Computed values

[transition-state theory on PBEsol with r²SCAN+rVV10's prefactor] a single Mo adatom on Ru(0001) under 1.5% of biaxial tension (remark: not checked against measurements): Γ_hop per path in the easiest direction at 25 °C = 460 s⁻¹, Γ_hop per path in the easiest direction at 100 °C = 42000 s⁻¹, Γ_hop per path in the easiest direction at 250 °C = 7.4e+06 s⁻¹, Γ_hop per path in the easiest direction at 400 °C = 1.3e+08 s⁻¹
[transition-state theory on RPBE with PBEsol's prefactor] single Cu adatom atop a coherently strained Ni monolayer on Cu(100) (remark: not checked against measurements; the added element's arrangement is assumed): Γ_hop per path in the easiest direction at 25 °C = 590 s⁻¹, Γ_hop per path in the easiest direction at 100 °C = 56000 s⁻¹, Γ_hop per path in the easiest direction at 250 °C = 9.9e+06 s⁻¹, Γ_hop per path in the easiest direction at 400 °C = 1.8e+08 s⁻¹
[transition-state theory on RPBE with r²SCAN+rVV10's prefactor] lone Ru adatom on the Sn-alloyed Mo(110) surface, with Sn in 25% of top-layer sites (remark: not checked against measurements; the added element's arrangement is assumed): Γ_hop per path in the easiest direction at 25 °C = 7.3e-08 s⁻¹, Γ_hop per path in the easiest direction at 100 °C = 0.00053 s⁻¹, Γ_hop per path in the easiest direction at 250 °C = 13 s⁻¹, Γ_hop per path in the easiest direction at 400 °C = 3600 s⁻¹
[transition-state theory on PBEsol with r²SCAN+rVV10's prefactor] a single Pt adatom on one layer of pseudomorphic Pt on W(110) (remark: not checked against measurements; the added element's arrangement is assumed): Γ_hop per path in the easiest direction at 25 °C = 32000 s⁻¹, Γ_hop per path in the easiest direction at 100 °C = 1e+06 s⁻¹, Γ_hop per path in the easiest direction at 250 °C = 5.5e+07 s⁻¹, Γ_hop per path in the easiest direction at 400 °C = 5e+08 s⁻¹
[transition-state theory on PBEsol] single Rh adatom atop a coherently strained Cu monolayer on Rh(111) (remark: not checked against measurements; the added element's arrangement is assumed; only a scale, as the barrier is under 3 kT): Γ_hop per path in the easiest direction at 250 °C = 2.8e+11 s⁻¹, Γ_hop per path in the easiest direction at 400 °C = 4.8e+11 s⁻¹